orthorhombic Au$_{3}$V (Pmmn), W$_{V}$, site fraction 1/8; PET-OMat-S (machine-learned potential); substitutional energy 1.81 eV
Ir2Si (Pnma), Sb substituting for Si, 1 in 8; optB88-vdW (remark: doubtful: it includes the strain energy of another functional's geometry); substitutional energy 2.42 eV
delafossite AgInO2 (R-3m), Rh substituting for In, 1 in 7; HSE06 (remark: doubtful: it includes the strain energy of another functional's geometry); substitutional energy 1.60 eV
tetragonal FeNiZr$_{4}$ (I422), Co$_{Ni}$, site fraction 1/4; SevenNet-0 (machine-learned potential); substitutional energy 0.10 eV
tetragonal GeS$_{2}$ (P4$_{2}$/nmc), Br$_{S}$, site fraction 1/16; HSE06+D3(BJ); substitutional energy 1.43 eV
tetragonal Ir$_{6}$RhV (P4/mmm), W$_{V}$, site fraction 1/4; MS0 (remark: doubtful: it includes the strain energy of another functional's geometry); substitutional energy 0.84 eV
tetragonal BMg$_{3}$N$_{3}$ (P4/mmm), Re$_{Mg}$ (4-fold site), site fraction 1/24; SevenNet-l3i5 (machine-learned potential); substitutional energy 2.93 eV
cubic Pt$_{3}$V (Pm$\bar{3}$m), Sr$_{V}$, site fraction 1/8; HSE06; substitutional energy 3.03 eV
Li2SnGeS4 (Cm), Ga substituting for Ge, 1 in 4; r²SCAN+rVV10; substitutional energy -0.03 eV
orthorhombic Si$_{3}$Zr$_{5}$ (Fmmm), Ga$_{Si}$ (9-fold site), site fraction 1/12; PBEsol; substitutional energy 1.03 eV
orthorhombic O$_{7}$SbY$_{3}$ (Cmcm), Hf$_{Y}$ (8-fold site), site fraction 1/12; MS-PBEl (remark: doubtful: it includes the strain energy of another functional's geometry); substitutional energy 2.26 eV
In4Al3As7 (Imm2), Ge substituting for As (next to 3 Al and 1 In), 1 in 14; PET-MAD-S 1.6+D3(BJ) (machine-learned potential); substitutional energy 1.79 eV
orthorhombic AgCuLa$_{2}$ (Pmn2$_{1}$), Au$_{Ag}$, site fraction 1/8; HSE06; substitutional energy -1.21 eV
cubic Ga$_{2}$PdRu (Fm$\bar{3}$m), Fe$_{Ru}$, site fraction 1/8; MACE-MPA-0 (machine-learned potential); substitutional energy 0.92 eV
CsCl-type AlPd, Hg$_{Al}$, site fraction 1/16; AM05 (remark: doubtful: it includes the strain energy of another functional's geometry); substitutional energy 1.44 eV
chalcopyrite CuAlSe2 (I-42d), As substituting for Cu, 1 in 10; PBEsol; substitutional energy 2.28 eV
Sn3Ge8Si3 (Cm), In substituting for Ge (site 5 of 8), 1 in 16; LDA (remark: doubtful: it includes the strain energy of another functional's geometry); substitutional energy 0.37 eV
TiO2-II (Pbcn), Re substituting for Ti, 1 in 8; vdW-DF-C09 (remark: doubtful: it includes the strain energy of another functional's geometry); substitutional energy 6.09 eV
monoclinic Ga2S3 (Cc), Mn substituting for Ga (site 1 of 2), 1 in 24; GAM (remark: doubtful: it includes the strain energy of another functional's geometry); substitutional energy 0.86 eV
orthorhombic As$_{4}$Ca$_{2}$Ni$_{3}$Ti (C222), P$_{As}$ (site 2 of 3), site fraction 1/12; PBEsol; substitutional energy -0.46 eV
monoclinic Au$_{12}$Ba (C2/m), In$_{Au}$ (site 2 of 3), site fraction 1/24; HSE06; substitutional energy -0.49 eV
cubic NiSbTi (F$\bar{4}$3m), Pt$_{Ni}$, site fraction 1/8; PET-OMat-S (machine-learned potential); substitutional energy -0.34 eV
monoclinic Ba$_{3}$O$_{6}$W (C2/m), H$_{O}$ (3-fold site), site fraction 1/24; HSE06 (remark: doubtful: it includes the strain energy of another functional's geometry); substitutional energy 4.80 eV
tetragonal Ag$_{2}$GeTe$_{4}$Zn (I$\bar{4}$), vanadium-for-Ge substitution, site fraction 1/4; SevenNet-l3i5 (machine-learned potential); substitutional energy 0.04 eV
SrHf2N3 (C2/m), Cl substituting for N (4-fold site), 1 in 15; optB88-vdW (remark: doubtful: it includes the strain energy of another functional's geometry); substitutional energy 3.14 eV
orthorhombic Cu$_{2}$GeSe$_{3}$, Bi$_{Se}$ (next to 3 Cu and 1 Ge), site fraction 1/15; PET-OMat-S (machine-learned potential); substitutional energy 1.53 eV
BiInSb6Te12 (P1), Sn substituting for Sb (site 4 of 6), 1 in 12; r²SCAN+D3(BJ); substitutional energy -0.16 eV
VW2MoSi8 (P4/mmm), Ge substituting for Si (next to 5 Si, 4 V and 1 W), 1 in 32; PBEsol; substitutional energy 0.61 eV
kyanite (Al$_{2}$O$_{5}$Si) (P$\bar{1}$), W$_{Al}$ (site 1 of 4), site fraction 1/8; HSE06; substitutional energy 6.49 eV
orthorhombic PdSe$_{2}$ (Pbca), Ru$_{Pd}$, site fraction 1/8; LDA (remark: doubtful: it includes the strain energy of another functional's geometry); substitutional energy -0.18 eV
trigonal PtSe$_{2}$TaTe$_{2}$ (P$\bar{3}$m1), P$_{Se}$, site fraction 1/8; HSE06 (remark: doubtful: it includes the strain energy of another functional's geometry); substitutional energy 0.61 eV
tetragonal Au$_{2}$CuIn$_{2}$Sn (P$\bar{4}$m2), Pt$_{Cu}$, site fraction 1/4; HSE06; substitutional energy -0.29 eV